| Compound | Space group | System | Theory | Remark | DOS near EF (about ±0.2 eV) [states/eV per atom] |
|---|---|---|---|---|---|
| Sc-Pd-In compound ScPdIn2 | C2/m, #12 | (110) surface plane, 6.7 Å slab | HSE | doubtful | 0.662 |
| Mg-Rh-Sn compound Mg5Rh6Sn | Cmmm, #65 | (010) surface plane, 13.1 Å slab | r²SCAN | doubtful | 0.492 |